Calculated properties

Within DFT (LDA), neutral Ga_S in trigonal ordered GaTe₀.₂₅Se₀.₅S₀.₂₅ [P3m1, No. 156] (32-atom host supercell) (remark: doubtful) is found to have a total magnetic moment per cell of 0.496 μB and a largest on-site spin moment of 0.100 μB.